Compound; Symmetry; Case; Method; Remark; Result
strontium manganese zirconium nitride (SrMnZrN₃); -; (110)-oriented slab, about 9 Å thick (on the ordered crystal's own axes); PBEsol+DMFT; -; "largest lasting magnetic moment of any d shell in the paramagnetic regime 2.070 μB; largest unscreened (instantaneous) d-shell local moment 2.686 μB"
hexagonal Zr₃PtCu₂Al₃ intermetallic; P6̄2m; -; r2SCAN; -; "lattice parameter a 6.595 Å; lattice parameter c 4.047 Å; calculated density 7.373 g/cc; ⟨dNN⟩ 2.615 Å; shortest interatomic contact 2.520 Å"
monoclinic Sr₃Pt₇Zn₂ intermetallic; C2/m; Ni_Zn center, 1 in 6; r2SCAN; -; ΔE_sub 1.0 eV
Zr2MnIr2NiAl2; P-4m2; Ta substituting for Zr, 1 in 8; HSE06; -; DOS within ~0.4 eV of EF 0.262 states/eV per atom
orthorhombic Ca₃Mg₂In₃ intermetallic; Immm; (010) surface, 12.3 Å film; r²SCAN+D3(BJ)-ATM; doubtful: it includes the strain energy of another functional's geometry; γ_surf 0.8 J/m²
orthorhombic RbICl; Cmcm; -; MACE-MPA-0 (machine-learned potential); -; ΔHf -1.4 eV atom⁻¹
AuGa₂ intermetallic; -; (111)-oriented slab, about 10 Å thick, with Sb for the outermost Ga; rSCAN; -; calculated energy band gap 0.0 eV
orthorhombic La₃AgAu intermetallic; Cmcm; -; LDA; -; DOS within ~0.4 eV of EF 1.179 states/eV per atom
tetragonal yttrium osmium silicide (YOs₂Si₂); I4/mmm; neutral Os_Si center, 25-atom cell, from the pure elements; MACE-MPA-0 (machine-learned potential); -; defect formation enthalpy ΔHf 2.5 eV
In5GaP5As; Pmm2; neutral P vacancy (site 1 of 5), 24-atom cell; rMS-RPBEl; doubtful; "total spin moment per cell 0.482 μB; maximum local spin moment 0.063 μB"
trigonal ordered Zn₀.₅Cd₀.₅Te; P3m1; In_Cd center (site 2 of 3), 16.7% In; HSEsol; doubtful: the moment doesn't fit the electron count, so bands are partly filled on this k-mesh; "total spin moment per cell 0.556 μB; maximum local spin moment 0.138 μB"
monoclinic Be₂Cd₂SnPb₃As₈; C2; -; PBEsol; -; ΔHf 0.0 eV atom⁻¹
rhombohedral chromium tungsten nitride (CrWN₂); R3m; (112̄0) surface, 8.5 Å film; PBEsol; "not the ground state; doubtful"; magnetic moment per atom 0.2 μB per atom
monoclinic In₄AlP₂As₃; Cm; -; HISS; -; effective mass of electrons 0.08 m0
tetragonal ordered SrGa₀.₅Al₃.₅; P4̄m2; neutral Al_Ga center, 40-atom cell; HSE03; -; DOS within ~0.4 eV of EF 0.228 states/eV per atom
hexagonal scandium silicide (Sc₅Si₃); P6₃/mcm; Sb_Sc center (15-fold site), 1 in 20; PBEsol; -; ΔE_sub 1.3 eV
orthorhombic ordered Mg₀.₅Zn₀.₅O; Pmc2₁; N_O center (next to 3 Mg and 1 Zn), 1 in 16; HSE06; -; "calculated energy gap between occupied and unoccupied states 1.897 eV; total spin moment per cell 1 μB; maximum local spin moment 0.640 μB"
ZrIrAs; P-6m2; -; PET-MAD-S 1.6 (machine-learned potential); -; frequency of the lowest Γ-point optical mode (negative values denote imaginary frequencies) 68.29 cm^-1
orthorhombic zirconium selenide (ZrSe); Cmcm; -; SevenNet-0 (machine-learned potential); -; "Hill shear modulus 42.52 GPa; Young's modulus (Voigt–Reuss–Hill average) 110.6 GPa; Poisson's ratio (Hill) 0.301; aggregate compressional wave velocity VP 4.660 km/s; speed of sound (shear waves, polycrystal) 2.486 km/s; Debye temperature (elastic) 301.9 K"
monoclinic Hf₄Pt₃Au intermetallic; Pm; -; AM05; -; DOS within ~0.4 eV of EF 0.664 states/eV per atom
WInO4; Cmmm; neutral W vacancy, 24-atom cell; r2SCAN; -; DOS within ~0.4 eV of EF 0.527 states/eV per atom
geikielite (MgTiO3); R-3; (10-11) surface, 4.2 Å film; HISS; -; EA 1.1 eV
Mn3Fe4; I4/mmm; (101) surface, 8.2 Å film; r²SCAN+rVV10; -; "DOS within ~0.2 eV of EF 0.813 states/eV per atom; spin polarization around the Fermi energy -57.39 %"
tetragonal lanthanum aluminum indium oxide (La₂AlInO₂); P4mm; -; PBEsol; -; calculated energy band gap 0.0 eV